Calculated properties

Calculations on the etch step (*Ge)2(*SiCl)SiCl + Cl(g) → (*Ge)2SiCl2 + *SiCl• (Cl• breaking the Si-Si dimer bond; Ge in place of two of the site's Si neighbours) on Si(100)-(2×1) surface with every surface dimer terminated by one Cl per atom (in-plane supercell area: 1.18 nm2) with r2SCAN+rVV10 (remark: other bonds change too) yield a length of the new Si-Cl bond in the product of 2.07 Å.